Computed values

- HgPoCl (space group #12): r²SCAN+rVV10 b-axis hole mass m$_{h}$,b 0.070 m_0, hole effective mass m$_{h}$* at 4° from the (100) normal 0.82 m_0, hole band mass in a direction inclined at 4° to [001] 7.0 m_0
- C$_{13}$H$_{9}$Cl$_{2}$N$_{5}$O$_{2}$S (space group #2): r²SCAN+rVV10 hole effective mass at 9° from the normal to the ac plane 1.9 m_0, m$_{h}$ at 9° to [100] 2.6 m_0
- Pb4AtBr7 (space group P3m1): r²SCAN+rVV10 valence-band hole effective mass within the ab plane 3.0 m_0
- C$_{24}$H$_{32}$N$_{10}$O$_{10}$Zn (space group #2): r²SCAN+rVV10 m$_{h}$* (2° from b) 7.9 m_0
- LaCrF6 (space group R-3m): r²SCAN+U valence-band hole effective mass within the ab plane 16 m_0, hole mass parallel to the c-axis 33 m_0
- Na2YScTe4 (space group P2/m): r²SCAN+rVV10 hole effective mass along a 0.34 m_0, b-axis hole mass m$_{h}$,b 0.37 m_0, effective hole mass along the ab-plane normal 2.8 m_0
- RbPt2S3 (space group P-3m1): r²SCAN+rVV10 valence-band hole effective mass within the ab plane 1.5 m_0, hole mass parallel to the c-axis 6.2 m_0
- AgAl$_{5}$Te$_{8}$ (space group #5): r²SCAN+rVV10 hole effective mass m$_{h}$* at 2° from the (100) normal 0.40 m_0, b-axis hole mass m$_{h}$,b 1.1 m_0, hole band mass in a direction inclined at 2° to [001] 3.1 m_0
- CsOsH$_{2}$Br$_{8}$ (space group #2): r²SCAN+rVV10 hole effective mass at 18° from the normal to the ac plane 5.5 m_0, m$_{h}$ at 9° to [100] 7.2 m_0, effective hole mass along a direction tilted 9° from the normal to the a–b plane 16 m_0
- Tl$_{3}$Er$_{2}$TmTe$_{6}$ (space group #12): r²SCAN+rVV10 effective hole mass along the ab-plane normal 0.15 m_0, hole effective mass along a 0.28 m_0, b-axis hole mass m$_{h}$,b 0.28 m_0
- Sr3Ga2(SeO3)6 (space group R-3c): DFT (r2SCAN) valence-band hole effective mass within the ab plane 13 m_0, hole mass parallel to the c-axis 37 m_0
- BaCuSbSe3 (space group Pbam): r²SCAN+rVV10 b-axis hole mass m$_{h}$,b 1.4 m_0, hole mass parallel to the c-axis 2.5 m_0, hole effective mass along a 7.9 m_0
- SrVSiO$_{5}$ (space group #15): r²SCAN+U hole effective mass m$_{h}$* at 7° from the (100) normal 2.2 m_0, b-axis hole mass m$_{h}$,b 13 m_0, hole band mass in a direction inclined at 7° to [001] 18 m_0
- Ca2Ga2Sn2O9 (space group Pbcn): DFT (r2SCAN) hole effective mass along a 2.3 m_0, b-axis hole mass m$_{h}$,b 5.0 m_0, hole mass parallel to the c-axis 11 m_0
- Ca2AmSbO6 (space group Pc): DFT (r2SCAN) m$_{h}$ at 4° to [100] 22 m_0, effective hole mass along a direction tilted 4° from the normal to the a–b plane 36 m_0
- Cs2Tl3InBr6 (space group C2/m): r²SCAN+rVV10 hole mass parallel to the c-axis 0.55 m_0, b-axis hole mass m$_{h}$,b 0.57 m_0, hole effective mass perpendicular to the bc plane 22 m_0